formula; method; remark; result
bilayer with HgI₂ on top of ZrSe₃; r2SCAN+rVV10 with HSE06 band edges; this method failed a lab check: barrier for holes; valence band offset ΔEv (positive if lower in HgI₂) 0.704 eV
bilayer with PtSSe on top of MoSeS; r2SCAN+rVV10 with HSE06 band edges; this method failed a lab check: barrier for holes; valence band offset ΔEv (positive if lower in PtSSe) -0.252 eV
bilayer with WSe₂ on top of ZrSe₃; r2SCAN+rVV10 with HSE06 band edges; this method failed a lab check: barrier for holes; valence band offset ΔEv (positive if lower in WSe₂) -0.534 eV
SnO on WSTe; r2SCAN+rVV10 with HSE06 band edges; this method failed a lab check: barrier for holes; valence band offset ΔEv (positive if lower in SnO) 1.46 eV
TeO2 on MoS2; r2SCAN+rVV10 with HSE06 band edges; this method failed a lab check: barrier for holes; valence band offset ΔEv (positive if lower in TeO₂) 0.405 eV
bilayer with MgI₂ on top of MoSTe; r2SCAN+rVV10 with HSE06 band edges; this method failed a lab check: barrier for holes; valence band offset ΔEv (positive if lower in MgI₂) 2.03 eV
bilayer with CdCl₂ on top of ZrSe₃; r2SCAN+rVV10 with HSE06 band edges; this method failed a lab check: barrier for holes; valence band offset ΔEv (positive if lower in CdCl₂) 3.15 eV
CF on GeS; r2SCAN+rVV10 with HSE06 band edges; this method failed a lab check: barrier for holes; valence band offset ΔEv (positive if lower in CF) 3.48 eV
bilayer with PtTeS on top of PtTeSe; r2SCAN+rVV10 with HSE06 band edges; this method failed a lab check: barrier for holes; valence band offset ΔEv (positive if lower in PtTeS) 0.669 eV
ZrS2 on HfS2; r2SCAN+rVV10 with HSE06 band edges; this method failed a lab check: barrier for holes; valence band offset ΔEv (positive if lower in ZrS₂) 0.107 eV
ZrSe3 on WTeS; r2SCAN+rVV10 with HSE06 band edges; this method failed a lab check: barrier for holes; valence band offset ΔEv (positive if lower in ZrSe₃) -0.258 eV
bilayer with ZrSeS on top of WS₂; r2SCAN+rVV10 with HSE06 band edges; this method failed a lab check: barrier for holes; valence band offset ΔEv (positive if lower in ZrSeS) 0.358 eV
bilayer with MoSe₂ on top of SnSb₂Te₄; r2SCAN+rVV10 with HSE06 band edges; this method failed a lab check: barrier for holes; valence band offset ΔEv (positive if lower in MoSe₂) 0.602 eV
bilayer with PtSSe on top of MoS₂; r2SCAN+rVV10 with HSE06 band edges; this method failed a lab check: barrier for holes; valence band offset ΔEv (positive if lower in PtSSe) -0.210 eV
ZrNBr on Sb2Te2Se; r2SCAN+rVV10 with HSE06 band edges; this method failed a lab check: barrier for holes; valence band offset ΔEv (positive if lower in ZrNBr) 1.81 eV
bilayer with W₀.₇₅Mo₀.₂₅Te₂ on top of SnS₂; r2SCAN+rVV10 with HSE06 band edges; "unreliable, as it has next to no gap; this method failed a lab check: barrier for holes"; valence band offset ΔEv (positive if lower in W0.75Mo0.25Te2) -2.44 eV
bilayer with CH on top of BiOBr; r2SCAN+rVV10 with HSE06 band edges; "unreliable, as it has next to no gap; this method failed a lab check: barrier for holes"; valence band offset ΔEv (positive if lower in CH) -2.29 eV
bilayer with AlOCl on top of HfS₂; r2SCAN+rVV10 with HSE06 band edges; this method failed a lab check: barrier for holes; valence band offset ΔEv (positive if lower in AlOCl) 1.99 eV
CaFI on HfNI; r2SCAN+rVV10 with HSE06 band edges; this method failed a lab check: barrier for holes; valence band offset ΔEv (positive if lower in CaFI) 1.81 eV
bilayer with MoSTe on top of W₀.₂₅Mo₀.₇₅S₂; r2SCAN+rVV10 with HSE06 band edges; this method failed a lab check: barrier for holes; valence band offset ΔEv (positive if lower in MoSTe) -1.35 eV
bilayer with YOBr on top of Bi₂Se₃; r2SCAN+rVV10 with HSE06 band edges; this method failed a lab check: barrier for holes; valence band offset ΔEv (positive if lower in YOBr) 1.71 eV
bilayer with WTe₂ on top of MoTeS; r2SCAN+rVV10 with HSE06 band edges; "unreliable, as it has next to no gap; this method failed a lab check: barrier for holes"; valence band offset ΔEv (positive if lower in WTe₂) -1.36 eV
CaFI on phosphorene; r2SCAN+rVV10 with HSE06 band edges; this method failed a lab check: barrier for holes; valence band offset ΔEv (positive if lower in CaFI) 1.66 eV
bilayer with Mg(OH)₂ on top of MoSi₂N₄; r2SCAN+rVV10 with HSE06 band edges; this method failed a lab check: barrier for holes; valence band offset ΔEv (positive if lower in Mg(OH)₂) -0.368 eV